formula, space group, case, functional, remark, net spin magnetic moment per cell [μB], largest atomic spin magnetic moment [μB]
WMoS2Se2, P-3m1, "Fe substituting for W, 1 in 6", vdW-DF-C09, "doubtful: the moment doesn't fit the electron count, so bands are partly filled on this k-mesh", 2.12, 1.883
cubic CaF2, -, "substitutional Se impurity at the F site (SeF), site fraction 1/16", PBEsol, -, 1, 0.482
CrSiTe3, -, "neutral Cr vacancy in a sheet, 30-atom cell", PBE, "doubtful: the moment doesn't fit the electron count, so bands are partly filled on this k-mesh", 13.03, 3.151
Ni2SiO4, "Fd-3m, cubic", "substitutional Ga impurity at the Si site (GaSi), 25% Ga doping", r2SCAN, -, 15, 1.626
Tl3Al3Se5Te, Cm, "Ti substituting for Al (site 3 of 3), 1 in 9", HSEsol, -, 1, 0.831
NiGa2S4, -, "substitutional Sn impurity at the Ga site (SnGa) in a sheet, site fraction 1/8", r2SCAN, "not the ground state; doubtful: the moment doesn't fit the electron count, so bands are partly filled on this k-mesh", 7.875, 1.395
HfTiSi2O8, Cmmm, "neutral F interstitial, 24-atom cell", LDA, -, 1, 0.229
In3GaAl2N6, "P3m1, trigonal", "substitutional Zn impurity at the In site (ZnIn) (site 3 of 3), site fraction 1/9", r2SCAN, doubtful, 0.200, 0.042